{"formula": "Lu2Ru2O7", "sg": "Fd-3m", "case": "interstitial O", "xc": "r²SCAN", "partial atomic volume of a single added O atom [Å3]": 1.6, "net cell magnetic moment change ΔM for one added O atom [μB]": 1.07}
{"formula": "MnCuAs (copper manganese arsenide)", "sg": "Pnma", "case": "O_i", "xc": "r²SCAN", "partial atomic volume of a single added O atom [Å3]": 13.6, "net cell magnetic moment change ΔM for one added O atom [μB]": 0.04}